[PET-OMat-S (machine-learned potential)] Al4CoRh2Ru (P4mm): bulk modulus = 186 GPa
[DFT-LDA] GdSb (Fm-3m) (remark: doubtful): density of states within about 0.2 eV of the Fermi level = 0.182 states/eV per atom, spin polarisation near the Fermi level = -2.07 %